Computed values

Formula & System & Theory & Remark & Harmonic frequency [cm⁻¹] \\
\hline
Q³ α-cristobalite SiO₂(101) surface (4.9 SiOH nm⁻²) & band of the O-H stretch of weakly hydrogen-bonded OH bonded to Si (the lower in wavenumber of 2 such; one mode per cell) at the reacting site after the step O-H* + HfCp2Me2 → O-Hf(C5H5)2Me* + CH4, lateral cell size 1.6 nm² & PBEsol & such values missed their lab check in r2SCAN+rVV10; the product may have lower forms & 3407 \\